Within binary-encounter-Bethe (BEB) theory on Hartree-Fock orbitals with an ωB97M-V threshold, gaseous VCp (name: (cyclopentadienyl)vanadium) (remark: not checked against measurements; Hartree-Fock's electronic state may differ from DFT's) is found to have a total electron-impact ionization cross section Q_ion(8 eV) of 1.25 Å², a total electron-impact ionization cross section Q_ion(10 eV) of 2.20 Å², a total electron-impact ionization cross section Q_ion(12 eV) of 3.37 Å², a total electron-impact ionization cross section Q_ion(15 eV) of 4.89 Å², a total electron-impact ionization cross section Q_ion(20 eV) of 7.67 Å² and a total electron-impact ionization cross section Q_ion(30 eV) of 11.5 Å².

Within binary-encounter-Bethe (BEB) theory on Hartree-Fock orbitals with an ωB97M-V threshold, gaseous In(NEtMe)3 (name: tris(ethylmethylamido)indium) (remark: not checked against measurements) is found to have a total electron-impact ionization cross section Q_ion(8 eV) of 0.151 Å², a total electron-impact ionization cross section Q_ion(10 eV) of 0.869 Å², a total electron-impact ionization cross section Q_ion(12 eV) of 1.94 Å², a total electron-impact ionization cross section Q_ion(15 eV) of 4.63 Å², a total electron-impact ionization cross section Q_ion(20 eV) of 11.7 Å² and a total electron-impact ionization cross section Q_ion(30 eV) of 22.7 Å².

Within binary-encounter-Bethe (BEB) theory on Hartree-Fock orbitals with an ωB97M-V threshold, gaseous HfMeF (name: fluoro(methyl)hafnium) (remark: not checked against measurements; Hartree-Fock's electronic state may differ from DFT's; the spin-orbit correction may lower a closed shell slightly too much) is found to have a total electron-impact ionization cross section Q_ion(8 eV) of 0.335 Å², a total electron-impact ionization cross section Q_ion(10 eV) of 1.17 Å², a total electron-impact ionization cross section Q_ion(12 eV) of 1.92 Å², a total electron-impact ionization cross section Q_ion(15 eV) of 2.96 Å², a total electron-impact ionization cross section Q_ion(20 eV) of 4.79 Å² and a total electron-impact ionization cross section Q_ion(30 eV) of 7.14 Å².

Within binary-encounter-Bethe (BEB) theory on Hartree-Fock orbitals with an ωB97M-V threshold, gaseous In(C5Me5)Me (name: methyl(pentamethylcyclopentadienyl)indium) (remark: not checked against measurements) is found to have a total electron-impact ionization cross section Q_ion(8 eV) of 0.597 Å², a total electron-impact ionization cross section Q_ion(10 eV) of 2.00 Å², a total electron-impact ionization cross section Q_ion(12 eV) of 3.45 Å², a total electron-impact ionization cross section Q_ion(15 eV) of 5.98 Å², a total electron-impact ionization cross section Q_ion(20 eV) of 12.6 Å² and a total electron-impact ionization cross section Q_ion(30 eV) of 22.1 Å².

Within binary-encounter-Bethe (BEB) theory on Hartree-Fock orbitals with an ωB97M-V threshold, gaseous Zn(OH)(iPr-amd) (name: (N,N'-diisopropylacetamidinato)(hydroxo)zinc) (remark: not checked against measurements) is found to have a total electron-impact ionization cross section Q_ion(8 eV) of 0.0680 Å², a total electron-impact ionization cross section Q_ion(10 eV) of 0.462 Å², a total electron-impact ionization cross section Q_ion(12 eV) of 0.929 Å², a total electron-impact ionization cross section Q_ion(15 eV) of 2.83 Å², a total electron-impact ionization cross section Q_ion(20 eV) of 8.36 Å² and a total electron-impact ionization cross section Q_ion(30 eV) of 17.2 Å².

Within binary-encounter-Bethe (BEB) theory on Hartree-Fock orbitals with an ωB97M-V threshold, gaseous MoOCl(NMe2) (name: chloro(dimethylamido)oxomolybdenum) (remark: not checked against measurements; Hartree-Fock's electronic state may differ from DFT's; a ground state's spin is unsure) is found to have a total electron-impact ionization cross section Q_ion(8 eV) of 0.00832 Å², a total electron-impact ionization cross section Q_ion(10 eV) of 0.191 Å², a total electron-impact ionization cross section Q_ion(12 eV) of 0.508 Å², a total electron-impact ionization cross section Q_ion(15 eV) of 1.79 Å², a total electron-impact ionization cross section Q_ion(20 eV) of 5.09 Å² and a total electron-impact ionization cross section Q_ion(30 eV) of 10.1 Å².

gaseous SiH2(nBu) (name: butyldihydridosilicon) was studied in binary-encounter-Bethe (BEB) theory on Hartree-Fock orbitals with an ωB97M-V threshold (remark: not checked against measurements), where its total electron-impact ionization cross section Q_ion(8 eV) equals 0.0480 Å², its total electron-impact ionization cross section Q_ion(10 eV) equals 0.426 Å², its total electron-impact ionization cross section Q_ion(12 eV) equals 0.787 Å², its total electron-impact ionization cross section Q_ion(15 eV) equals 2.20 Å², its total electron-impact ionization cross section Q_ion(20 eV) equals 5.54 Å² and its total electron-impact ionization cross section Q_ion(30 eV) equals 10.4 Å².

gaseous Al(iPr)2 (name: diisopropylaluminium) was studied in binary-encounter-Bethe (BEB) theory on Hartree-Fock orbitals with an ωB97M-V threshold (remark: not checked against measurements), where its total electron-impact ionization cross section Q_ion(8 eV) equals 0.406 Å², its total electron-impact ionization cross section Q_ion(10 eV) equals 1.00 Å², its total electron-impact ionization cross section Q_ion(12 eV) equals 1.75 Å², its total electron-impact ionization cross section Q_ion(15 eV) equals 3.66 Å², its total electron-impact ionization cross section Q_ion(20 eV) equals 8.18 Å² and its total electron-impact ionization cross section Q_ion(30 eV) equals 14.5 Å².

gaseous Rh(MeCp)(CO)2 (name: dicarbonyl(methylcyclopentadienyl)rhodium) was studied in binary-encounter-Bethe (BEB) theory on Hartree-Fock orbitals with an ωB97M-V threshold (remark: not checked against measurements; Hartree-Fock's electronic state may differ from DFT's), where its total electron-impact ionization cross section Q_ion(8 eV) equals 0.112 Å², its total electron-impact ionization cross section Q_ion(10 eV) equals 0.633 Å², its total electron-impact ionization cross section Q_ion(12 eV) equals 1.50 Å², its total electron-impact ionization cross section Q_ion(15 eV) equals 3.26 Å², its total electron-impact ionization cross section Q_ion(20 eV) equals 7.32 Å² and its total electron-impact ionization cross section Q_ion(30 eV) equals 14.4 Å².

Within binary-encounter-Bethe (BEB) theory on Hartree-Fock orbitals with an ωB97M-V threshold, gaseous GaH2(NH3) (name: amminedihydridogallium) (remark: not checked against measurements) is found to have a total electron-impact ionization cross section Q_ion(8 eV) of 0.390 Å², a total electron-impact ionization cross section Q_ion(10 eV) of 0.882 Å², a total electron-impact ionization cross section Q_ion(12 eV) of 1.48 Å², a total electron-impact ionization cross section Q_ion(15 eV) of 2.49 Å², a total electron-impact ionization cross section Q_ion(20 eV) of 3.92 Å² and a total electron-impact ionization cross section Q_ion(30 eV) of 5.88 Å².

gaseous V(OMe) (name: methoxovanadium) was studied in binary-encounter-Bethe (BEB) theory on Hartree-Fock orbitals with an ωB97M-V threshold (remark: not checked against measurements; Hartree-Fock's electronic state may differ from DFT's), where its total electron-impact ionization cross section Q_ion(8 eV) equals 0.427 Å², its total electron-impact ionization cross section Q_ion(10 eV) equals 0.988 Å², its total electron-impact ionization cross section Q_ion(12 eV) equals 1.53 Å², its total electron-impact ionization cross section Q_ion(15 eV) equals 2.53 Å², its total electron-impact ionization cross section Q_ion(20 eV) equals 4.19 Å² and its total electron-impact ionization cross section Q_ion(30 eV) equals 6.41 Å².

Within binary-encounter-Bethe (BEB) theory on Hartree-Fock orbitals with an ωB97M-V threshold, gaseous Bi(vinyl)2 (name: divinylbismuth) (remark: not checked against measurements) is found to have a total electron-impact ionization cross section Q_ion(8 eV) of 0.246 Å², a total electron-impact ionization cross section Q_ion(10 eV) of 0.782 Å², a total electron-impact ionization cross section Q_ion(12 eV) of 1.98 Å², a total electron-impact ionization cross section Q_ion(15 eV) of 3.98 Å², a total electron-impact ionization cross section Q_ion(20 eV) of 7.10 Å² and a total electron-impact ionization cross section Q_ion(30 eV) of 11.4 Å².

gaseous Si(SiH3)3 (name: tris(silyl)silicon) was studied in binary-encounter-Bethe (BEB) theory on Hartree-Fock orbitals with an ωB97M-V threshold (remark: not checked against measurements), where its total electron-impact ionization cross section Q_ion(8 eV) equals 0.0601 Å², its total electron-impact ionization cross section Q_ion(10 eV) equals 0.473 Å², its total electron-impact ionization cross section Q_ion(12 eV) equals 1.29 Å², its total electron-impact ionization cross section Q_ion(15 eV) equals 3.59 Å², its total electron-impact ionization cross section Q_ion(20 eV) equals 7.95 Å² and its total electron-impact ionization cross section Q_ion(30 eV) equals 13.6 Å².

gaseous InMe(Me-amd) (name: (N,N'-dimethylacetamidinato)(methyl)indium) was studied in binary-encounter-Bethe (BEB) theory on Hartree-Fock orbitals with an ωB97M-V threshold (remark: not checked against measurements), where its total electron-impact ionization cross section Q_ion(8 eV) equals 0.360 Å², its total electron-impact ionization cross section Q_ion(10 eV) equals 1.03 Å², its total electron-impact ionization cross section Q_ion(12 eV) equals 1.93 Å², its total electron-impact ionization cross section Q_ion(15 eV) equals 3.72 Å², its total electron-impact ionization cross section Q_ion(20 eV) equals 7.98 Å² and its total electron-impact ionization cross section Q_ion(30 eV) equals 14.3 Å².

gaseous Mo(OMe) (name: methoxomolybdenum) was studied in binary-encounter-Bethe (BEB) theory on Hartree-Fock orbitals with an ωB97M-V threshold (remark: not checked against measurements; Hartree-Fock's electronic state may differ from DFT's), where its total electron-impact ionization cross section Q_ion(8 eV) equals 0.160 Å², its total electron-impact ionization cross section Q_ion(10 eV) equals 0.617 Å², its total electron-impact ionization cross section Q_ion(12 eV) equals 1.34 Å², its total electron-impact ionization cross section Q_ion(15 eV) equals 2.65 Å², its total electron-impact ionization cross section Q_ion(20 eV) equals 4.77 Å² and its total electron-impact ionization cross section Q_ion(30 eV) equals 7.53 Å².

Within binary-encounter-Bethe (BEB) theory on Hartree-Fock orbitals with an ωB97M-V threshold, gaseous Zr(OtBu)2 (name: bis(tert-butoxo)zirconium) (remark: not checked against measurements; Hartree-Fock's electronic state may differ from DFT's; spin-contaminated) is found to have a total electron-impact ionization cross section Q_ion(8 eV) of 1.04 Å², a total electron-impact ionization cross section Q_ion(10 eV) of 1.99 Å², a total electron-impact ionization cross section Q_ion(12 eV) of 2.75 Å², a total electron-impact ionization cross section Q_ion(15 eV) of 4.80 Å², a total electron-impact ionization cross section Q_ion(20 eV) of 10.5 Å² and a total electron-impact ionization cross section Q_ion(30 eV) of 19.1 Å².